Simulation summary

formula, symmetry, system, functional, remark, result, lab value
2H-YCuO2, P63/mmc, "(11-20) surface, 5.3 Å film", PBEsol, -, calculated band gap Eg 1.65 eV, bulk YCuO2 (phase not stated): optical gap = 3.5 eV
In₂Ga₄Te₅Se, -, atomically thin sheet, HSE06, doubtful, E_vac − E_CBM 3.41 eV, -
CaZn₁₁, "I4₁/amd, no. 141", "Al_Zn (site 3 of 3), 1 out of 22", r2SCAN+D3(BJ), -, DOS within ~0.4 eV of EF 0.193 states/eV per atom, -
K₂Pd₃Se₄, "Fmmm, no. 69", -, r2SCAN, -, lattice parameter a 6.364 Å; b 10.99 Å; lattice constant c 13.35 Å; density 5.075 g/cc; average nearest-neighbour interatomic distance 2.706 Å; shortest interatomic distance 2.465 Å, -
half-Heusler MgPdSb, -, "(110) surface, film thickness 6.6 Å", vdW-DF2, doubtful: it includes the strain energy of another functional's geometry, surface energy γ 0.66 J/m², -
ordered In₀.₄Al₀.₆Sb, "I4̄m2, no. 119", -, AM05, -, electron band mass 0.05 m_e, -
HfCu₂Al, "P6₃/mmc, no. 194", "neutral Al_Hf, 32-atom supercell", r2SCAN, -, DOS within ~0.4 eV of EF 0.357 states/eV per atom, -
La₃InO₃, "C2/m, no. 12", "neutral V_In, 28-atom supercell", vdW-DF, doubtful, DOS within ~0.4 eV of EF 0.313 states/eV per atom, -
YLuZn₂P₂O₂, "P2/m, no. 10", -, PBEsol, -, hole eff. mass (directional harmonic avg.) 0.340 m_e; alloy formation enthalpy from the R3̄m parent compounds LuZnPO and YZnPO 0.455 meV per atom, -
Pd₅Ag₂Bi, "C2/m, no. 12", "neutral Bi_Ag, 32-atom supercell, referenced to the pure elements", optPBE-vdW, doubtful: it includes the strain energy of another functional's geometry, defect formation energy 0.04 eV, -
Sr₂IrZn, "R3m, no. 160", "(112̄0) surface, film thickness 10.8 Å", vdW-DF, -, DOS within ~0.2 eV of EF 0.638 states/eV per atom, -
LaCr₂P₂, "I4/mmm, no. 139", -, r2SCAN, -, magnetic moment per atom 0.94 μB per atom, -
SrFe₂NAs, "Cmcm, no. 63", "(100) surface, film thickness 5.8 Å", PBEsol, -, calculated band gap Eg 0.00 eV, -
Ta₃TeI₇, "P6₃mc, no. 186", "atomically thin sheet, number of layers: 1", r2SCAN+D3(BJ)+SOC, doubtful, E_vac − E_CBM 4.47 eV, -
HfZr₂Co, "Cmc2₁, no. 36", -, HSE06, -, DOS within ~0.4 eV of EF 0.923 states/eV per atom; alloy formation enthalpy from the Cmcm parent compounds Zr₃Co and Hf₃Co 5.680 meV per atom, -
In₂Ga₅P₆As, "P1, no. 1", "Pb_In (next to 2 As and 2 P), 1 out of 4", mBEEF, -, calculated widest gap in the density of states around EF 0.762 eV; calculated E_LUMO − E_HOMO 0.000 eV, -
Tl₅BiTe₄, -, "(110)-cut slab, around 9 Å in thickness, indices relative to the ordered structure's axes, outermost Tl exchanged for In", PBEsol, -, calculated lowest direct bandgap 0.779 eV, -
BaZn₂Sb₂, "I4/mmm, no. 139", -, BEEF-vdW, -, DOS within ~0.4 eV of EF 0.179 states/eV per atom, -
Pd3Ni5Ge4, Pm, "Cu substituting for Pd (site 1 of 3), 1 in 6", r2SCAN, -, DOS within ~0.4 eV of EF 0.468 states/eV per atom, -
KZnP, "P6₃/mmc, no. 194", "(112̄0) surface, film thickness 4.0 Å", LDA, -, VBM depth below vacuum 3.45 eV, -
scheelite-type YVO₄, -, "Zn_V, 1 out of 4", r2SCAN, -, lattice parameter a 5.085 Å; lattice constant c 11.22 Å; average distance from the dopant site to its 4 nearest neighbors 1.920 Å; ΔV_atom/V_atom 2.422 %, -
Ag₄ZnIn₂, "C2/m, no. 12", -, HSE12s, -, calculated band gap Eg 0.00 eV, -
WTi5C4Si2, P3m1, "Bi substituting for Si (next to 6 Ti), 1 in 8", r2SCAN, -, lattice parameter a 3.088 Å; lattice constant c 17.64 Å; average distance from the dopant site to its 6 nearest neighbors 2.812 Å; ΔV_atom/V_atom 1.774 %, -
KAgRuCl₆, "P312, no. 149", "neutral Heᵢ, 27-atom supercell", r2SCAN, doubtful, calculated widest gap in the density of states around EF 1.244 eV, -